First-principles data

- ruthenium interstitial in amorphous Si4O5N2, charge state q = -1, electron chemical potential at midgap, average over the cells' most stable sites: r2SCAN+rVV10 on r2SCAN geometries (remark: not checked against measurements; a learned potential made the glass) solution energy relative to bulk Ru 3.46 eV, insertion energy relative to an isolated Ru atom -3.21 eV
- aluminium nitride (AlN) (space group P63mc, hexagonal), WZ, [2-1-10] tension, other σij = 0: r2SCAN elastic strain energy per atom under a tensile strain of 1% 1.1 meV per atom, elastic strain energy per atom under a tensile strain of 2.5% 6.7 meV per atom, elastic strain energy per atom under a tensile strain of 5% 25.7 meV per atom, elastic strain energy per atom under a tensile strain of 7.5% 55.0 meV per atom, elastic strain energy per atom under a tensile strain of 10% 93.0 meV per atom, elastic strain energy per atom under a tensile strain of 12.5% 137.9 meV per atom
- hydroxylated α-Al2O3(1-102), with 4.1 terminal OH and 4.1 bridging OH per nm², C atom (in C3H9Si; bonded to 3 H and Si; one of 3 alike) of the adsorbed product of the step O-H* + SiMe3(NMe2) → O-SiMe3* + HNMe2, coverage 0.82 per nm²: r2SCAN ΔSCF on r2SCAN+rVV10 geometries (remark: not checked against measurements; the product may have lower forms) C 1s binding energy shift vs. C bound to 3 H and Si in gas-phase DMATMS -0.98 eV, C 1s core-electron binding-energy shift excluding final-state relaxation, relative to C coordinated by 3 H and Si in gas-phase SiMe₃(NMe₂) -0.23 eV, C 1s binding energy shift due to final-state screening (reference: carbon attached to 3 H and one Si in an isolated SiMe3(NMe2) molecule) -0.75 eV
- Sc-substituted polar orthorhombic ZrO2 with Sc on 6.25% of cation sites and 1.56% of the O sites vacant to compensate it, (111) film, +2% epitaxial strain, one Zr30Sc2O63 SQS supercell: PBEsol (remark: not checked against measurements) lattice constant a 5.288 Å, b 5.085 Å, lattice parameter c 5.117 Å
- (111)-oriented bixbyite In2O3 with 5.1 oxygen atoms per nm² of its clean surface exchanged for fluorine at 2 F per O, reaction O(surface) + 2 HF(g) → 2 F(surface) + H2O(g), simulation cell with a 1.78 nm² cross-section parallel to the surface: RPBE//r2SCAN+rVV10 (remark: not checked against measurements; a rebuilt layer, which a real surface needn't reach) mean ΔE_rxn from zero up to this coverage -1.10 eV, interval-averaged reaction energy (coverage from 3.4/nm² to the current coverage) -0.77 eV
- niobium(III) nitride (NbN) (space group Fm-3m, cubic), shear plane (111), shear direction [11-2], remaining stresses zero: RPBE (remark: in r2SCAN the structure is unstable, or nearly so, even before it's strained) true stress in shear at 11.4% strain 10.5 GPa, true stress in shear at 12.2% strain 9.45 GPa, true stress in shear at 14% strain 9.89 GPa
- gaseous Ga(MeCp)Me⁺, singlet, cation of: methyl(methylcyclopentadienyl)gallium: ωB97X-D3(BJ) ZPE correction 4.073 eV
- bare Ru(0001), tricarbonyl(1,3-cyclohexadiene)ruthenium adsorbed on a full inhibitor layer of 3-hexyne (bound by hexyne → C6H9* + ½ H2; 3.2 per nm²), 1.57 nm² cell, gas at 10 Pa: transition-state theory on optB88-vdW//r2SCAN+rVV10 (remark: not checked against measurements; with estimated vibrations) log10(equilibrium coverage) of the molecularly adsorbed species at 250 °C, as a fraction of sites and with reactions neglected -9.2
- O-site N dopant in amorphous InGaZnO (In/Ga/Zn = 2/2/1), where the host O had one 1.86 Å bond to Ga and two bonds to In of 2.09 and 2.23 Å: HISS (remark: a learned potential made the glass; not checked against measurements, and a related check on crystals missed; a single hole may be bound too weakly; one site in one model; includes a lasting rearrangement of the glass) (+/0) thermodynamic transition level below the conduction band edge 1.77 eV, (+/0) thermodynamic transition level above the valence band edge 1.88 eV
- LiNbO3-type lithium metatantalate, Si dopant on an O site: r2SCAN with HSE06 band edges (remark: an unsure finite-size correction) zero-phonon line for hole capture in charge state +4 3.52 eV, lattice relaxation energy for hole capture by the +4 charge state 1.34 eV, avg. phonon energy (h⁺ capture at q = +4) 67 meV, lower bound to the Huang-Rhys S factor for hole capture at a centre in charge state +4 19.9, crossing-point barrier for nonradiative multiphonon hole capture by the center in charge state +4 0.90 eV, emission bandwidth at room temperature for hole capture by a center of charge +4 0.76 eV
- reaction 2 Ni(CH2CHCH2)2(g) + 6 Al(CH3)2Cl(g) → Ni2Al3(s) + 3 Al(CH3)Cl2(g) + 21/2 C2H2(g) + 13 H2(g): ωB97M(2) with measured sublimation enthalpies and rev-vdW-DF2's formation energy of the solid (remark: the same calculation in ωB97M-V missed its lab check) heat of reaction at 298 K (ΔH) 23.46 eV
- adsorbed Zn(C2H5)2 on Ir(111): detailed balance with unit sticking on optB88-vdW//rev-vdW-DF2 (remark: the same calculation in rev-vdW-DF2 missed its lab check on binding energies; some starts fell apart, so it may be short-lived) log₁₀ of the desorption rate coefficient in s⁻¹ at 200 °C -0.5, log₁₀ of the desorption rate coefficient in s⁻¹ at 300 °C 2.8, log₁₀ of the desorption rate coefficient in s⁻¹ at 400 °C 5.1
- elemental silicon (Si), C at an interstitial site, defect conc. 1E20/cm³, charge 0: PBEsol (partly with r2SCAN force constants) + T-matrix and Boltzmann transport (remark: the same calculation in r2SCAN missed its lab check; rough, as its electronic state depends on the k-points; rough, as it relaxed to another structure than r2SCAN's; that move may be an artifact of one k-point; rough, as its distortion may be an artifact of one k-point) mean defect scattering rate of 1 THz phonons 1.6 ns⁻¹, mean defect scattering rate of 1.5 THz phonons 20 ns⁻¹, mean defect scattering rate of 2 THz phonons 270 ns⁻¹, mean defect scattering rate of 3 THz phonons 190 ns⁻¹, mean defect scattering rate of 4 THz phonons 120 ns⁻¹, mean defect scattering rate of 6 THz phonons 110 ns⁻¹
- gas-phase dissociative ionization e⁻ + Ga(CH2SiMe3)Cl2 → GaCl2 + CH2SiMe3⁺ (rearranged) + 2 e⁻: ωB97M-V//ωB97X-D3(BJ) (remark: not checked against measurements) thermodynamic energy threshold E_thr at 0 K 9.64 eV
- an N vacancy with added 2 F near the interface of Al2O3 on GaN(0001), 1.5 Å into the GaN from interface 1, the Ga face, (0001), of GaN against Al2O3: HSE06 (remark: one site in one model; the defect moves or rebonds away from this site; includes a wider rearrangement of the stack; not checked against measurements) binding energy (positive if bound) relative to 2 separate atoms of interstitial F 5.1 Å into the GaN (Fermi level at the VBM of GaN) 4.71 eV, binding energy (positive if bound) relative to 2 separate atoms of interstitial F 5.1 Å into the GaN (Fermi level at mid-gap of GaN) 7.69 eV, binding energy (positive if bound) relative to 2 separate atoms of interstitial F 5.1 Å into the GaN (Fermi level at the CBM of GaN) 4.48 eV
- α-cristobalite SiO2(101) with 4.9 single silanols per nm², surface O atom (bonded to Si, and to Si of the adsorbate; 0.3 Å below the adsorbate-free surface's top heavy atom) beside the adsorbed product of the step O-SiMe3* + O3 → O-SiMe2(CH2-OOOH)* (earlier: SiMe3(NMe2) binds at O-H and loses NMe2 as HNMe2), coverage 0.61 per nm²: PBEsol ΔSCF on r2SCAN+rVV10 geometries (remark: its lab check passed, but had no case like this; the product may have lower forms) EB(O 1s) (adsorbate-free surface E_vac = 0, calibrated to one experimental line) 537.60 eV, O 1s core-level shift with respect to the substrate line -0.35 eV
- gas-phase reaction SbMe2(NMe2) → SbMe2 + NMe2: PBE0-D3(BJ) (remark: not checked against measurements) BDE at 298 K 209.2 kJ mol⁻¹, entropy of reaction, ΔS_rxn (T = 298 K, P = 1 bar) 180 J/(mol K)
- gas-phase reaction GaCl2(NiPr2) → GaHCl2 + iPrN=CMe2: r2SCAN-D4//PBE0-D3(BJ) (remark: not checked against measurements) ΔH‡ (298 K), one step 130.5 kJ mol⁻¹
- gas-phase protolysis Rh(cod)Cp + N2H4 → Rh(NH2NH)(cod) + CpH, cod: 1,5-cyclooctadiene: ωB97X-D3(BJ) newly formed Rh–N bond distance in product 1 1.99 Å, Mayer bond order (MBO) of the newly formed Rh–N bond in the first product 1.17, Hirshfeld charge q(Rh) in the first product 0.28 e, H-C bond length in the second product (bond formed by the reaction) 1.11 Å, Mayer's bond order for the new hydrogen-carbon bond in the second-listed product 0.92
- gaseous [W(NMe2)5]2: r2SCAN-D4//PBE0-D3(BJ) (remark: a ground state's spin is unsure) relative energy of the triplet state (singlet = 0) 0.0 kJ mol⁻¹
- a regular Ge-Ge bond near the interface of GeO2 on Ge(001), 1.1 Å into the Ge from interface 1, total charge 0, reaction: Ge-Ge + HF → Ge-F + H-Ge: HISS + transition-state theory with a kT/h prefactor (remark: one path at one site in one model; not checked against measurements) log10 of the ZPE-corrected forward rate constant in s⁻¹ at 125 °C -20.3, log10 of the ZPE-corrected forward rate constant in s⁻¹ at 400 °C -6.5, log10 of the reverse-reaction rate per second with zero-point vibrational energy correction, 125 °C -3.8, log10 of the reverse-reaction rate per second with zero-point vibrational energy correction, 400 °C 3.3
- clean W(110) surface, reaction MoO2Cl2 → MoO2Cl* + Cl* at a full inhibitor layer of dichlorodimethylsilane (bound by SiMe2Cl2 → SiC2H6* + 2 Cl*; 2.0 per nm²), 10 Pa gas pressure, 1.48 nm² cell: transition-state theory on rev-vdW-DF2//r2SCAN+rVV10 (remark: not checked against measurements; the inhibitors move aside, over an unknown barrier; with estimated vibrations) activation energy of the reaction from the adsorbed state, from the local Arrhenius slope at 400 °C 0.11 eV, log10 of the rate constant from the adsorbed state in s⁻¹ at 400 °C 12.4, log10 of the reverse rate constant in s⁻¹ at 400 °C 7.8, log10 of the reaction probability at 400 °C 0.0
- amorphous InGaZnO4 with a surface OH density of 6.9 nm⁻², C atom (in CH3; bonded to 3 H, and to Ga of the surface) of reacted AlMe3 (split into C2H6Al (on O) and CH3 (on Ga)), surface coverage 0.86 nm⁻²: r2SCAN+rVV10 (remark: one small patch, and a learned potential made the glass; the surface is metastable, as it has a lower form; other products may be lower) length of the C–H bond 1.09 Å, adsorbate–surface C–Ga bond length 1.95 Å, height h above the top non-H atom of the adsorbate-free slab -0.1 Å
- the gas-phase reaction Sc(NH2)3 → Sc(NH2)2 + NH2: PBE0-D3(BJ) (remark: not checked against measurements) BDE at 298 K 412.5 kJ mol⁻¹, entropy of reaction, ΔS_rxn (T = 298 K, P = 1 bar) 165 J/(mol K)